formula, case, functional, remark, result
clean Re(0001), surface Re atom (bonded to 12 Re; 2.1 Å below the surface's top heavy atom; one of 16 alike), PBEsol ΔSCF on r2SCAN+rVV10 geometries, -, rhenium 4f7/2 electron binding energy below the Fermi level after calibration against a single experimental peak 40.34 eV; Re 4f7/2 BE shift from the substrate signal -0.10 eV
gaseous methyltrioxorhenium (ReO3Me), "Re atom (bonded to 3 O and C), isolated molecule", PBEsol ΔSCF on r2SCAN+rVV10 geometries, "its lab check passed, but lacked some of these elements; its calibration, in a metal, may not carry over; less sure for a transition metal in a compound", Re 4f7/2 XPS binding energy on the vacuum scale with single-line experimental calibration 52.36 eV